First-principles data

At the r2SCAN+rVV10 on rescaled PBEsol geometries level, an atomic Se adsorbate on the (111)-oriented surface of Cu (No. 225) (hcp-hollow Se, 3-fold coordinated by terrace Cu in the middle of a terrace 12.4 Å across, non-reconstructed (557) slab with close-packed A-type edges (square microfacets), 7.6 Å of step per Se atom) (remark: not checked against measurements) shows an energy relative to its best terrace site of 0.10 eV.
According to RPBE on rescaled PBEsol geometries, an atomic H adsorbate on the (0001)-oriented surface of Ru (No. 194) (hcp-site H halfway across the terrace, with 3 H–Ru bonds to terrace atoms, one H for every 8.1 Å of step, close-packed, square-faceted A step on unreconstructed vicinal (011̄9) with alternating A and B steps an average of 10.5 Å apart) (remark: not checked against measurements) has an energy relative to its best terrace site of 0.08 eV.
At the RPBE on rescaled PBEsol geometries level, an atomic N adsorbate on the (110)-oriented surface of Mo (No. 229) (unreconstructed vicinal (5 4 1̄) surface, steps along [11̄1], terrace width 11.5 Å, one N per 8.1 Å of step length, N at a step site, bound to 2 step-edge and 1 terrace Mo atoms) (remark: not checked against measurements) shows an energy relative to its best terrace site of 0.12 eV.
According to GGA-PBEsol, an atomic O adsorbate on the (111)-oriented surface of Rh (No. 225) (hcp-hollow adsorption of O midway between close-packed steps (type B, triangular microfacet), 3-fold coordinated by terrace Rh, O–O spacing 8.0 Å in the step direction, unreconstructed vicinal (332) with 12.3 Å terraces) (remark: not checked against measurements) has an energy relative to its best terrace site of 0.05 eV.
At the r2SCAN+rVV10 on rescaled PBEsol geometries level, an atomic S adsorbate on the (111)-oriented surface of Ag (No. 225) (hcp-hollow S, 3-fold coordinated by terrace Ag in the middle of a terrace 14.1 Å across, non-reconstructed (557) slab with close-packed A-type edges (square microfacets), 8.6 Å of step per S atom) (remark: not checked against measurements; sensitive to the k-mesh) shows an energy relative to its best terrace site of 0.15 eV.
According to GGA-PBEsol, an atomic H adsorbate on the (111)-oriented surface of Pt (No. 225) (fcc-hollow adsorption of H midway between close-packed steps (type B, triangular microfacet), 3-fold coordinated by terrace Pt, H–H spacing 8.3 Å in the step direction, unreconstructed vicinal (332) with 12.8 Å terraces) (remark: not checked against measurements) has an energy relative to its best terrace site of 0.00 eV.